When orthorhombic AlNO2Zn2 (Cmc2_1) is calculated with r2SCAN+rVV10, the crystallographic density D_x is 5.05 g/cm³, the formation energy with respect to competing phases is 45 meV atom⁻¹ and the cohesive energy is 4.64 eV per atom.

When CaSc4Au5 (P4/mmm) is calculated with r2SCAN, the crystallographic density D_x is 9.96 g/cm³, the formation energy with respect to competing phases is 4 meV atom⁻¹, the cohesive energy is 4.36 eV per atom and the electronic density of states at the Fermi level N(E_F) is 0.56 per eV per atom.